Crystal, Space group, System, Theory, Result
Ca2O8Ru3, No. 12, "neutral copper in an interstitial position (Cu_i), 26-atom simulation cell", HSE, density of states within about 0.4 eV of the Fermi level 0.031 states/eV per atom; spin polarisation near the Fermi level -66.66 %; net spin moment of the cell 7 μB; largest spin moment on one atom 1.244 μB
ZrPt3S2Se6, P3m1, "neutral Li interstitial, 36-atom cell", HSE06+D3(BJ), density of states within about 0.4 eV of the Fermi level 0.218 states/eV per atom
L12 NbRu3, Pm-3m, "Ir substituting for Nb, 1 in 8", r²SCAN, density of states within about 0.4 eV of the Fermi level 1.004 states/eV per atom
In2IrO6, No. 58, -, optB88-vdW, density of states within about 0.4 eV of the Fermi level 0.545 states/eV per atom
Au2GaPdSc4, No. 166, -, OFR2, density of states within about 0.4 eV of the Fermi level 0.691 states/eV per atom
Pt3Ga, I4/mcm, -, r²SCAN, density of states within about 0.4 eV of the Fermi level 0.511 states/eV per atom
Ca4Ir, Pm-3m, "Fe substituting for Ir, 1 in 8", HSE, density of states within about 0.4 eV of the Fermi level 0.522 states/eV per atom; spin polarisation near the Fermi level -0.06 %; largest spin moment on one atom 3.079 μB
Al5BN3As3, P3m1, "O substituting for N (site 1 of 3), 1 in 12", LDA, density of states within about 0.4 eV of the Fermi level 0.129 states/eV per atom